Calculated properties

formula  space group  system  method  remark  result
eta-Ti3Cu3O  -  (111) facet  DFT-r2SCAN  -  surface formation energy 1.89 J/m²
IOF3  P212121  -  r²SCAN+D4  with a line 89% as strong at 732 cm⁻¹  wavenumber of the most intense Raman band 610 cm^-1